formula & system & theory & remark & ¹⁷O QCC (C_Q) [MHz] & EFG asymmetry parameter η \\
\hline
low-density amorphous InGaZnO4 (4.75 g/cm³) & O atom (bonded to 2 Ga and 1 Zn at 1.83 to 2.03 Å), defect-free, quenched sample 2 & DFT-r2SCAN & such values missed their lab check; a learned potential made the glass & 5.42 & 0.58 \\